Simulation summary

Q: What does r2SCAN on r2SCAN+rVV10 geometries give for a surface Ge atom (bonded to H and 3 Ge; 0.5 Å below the adsorbate-free surface's top heavy atom) beside the adsorbed product of the step H2O → OH* + H* (H2O dissociates at a bond to H) on bare Ge(100), with buckled dimers (p(2×2)) (coverage 0.78 per nm²) (remark: the product may have lower forms)?
A: The ground-state QTAIM charge of Ge is 0.27 e and the Bader charge on core-ionised Ge, counting the hole's positive charge is -0.03 e.

Task: estimate the r2SCAN meta-GGA result for an O-on-C substitution adjacent to a Ge-on-Si substitution in 4H-silicon carbide (4H polytype, charge +2, on the C site with 4 Si at 1.88 to 1.90 Å and the Si site with 4 C at 1.89 to 1.90 Å, atom: Ge with 3 C at 1.90 Å and 1 O at 2.24 Å, part of the defect).
Answer: Ge Bader charge q (ground state) 1.53 e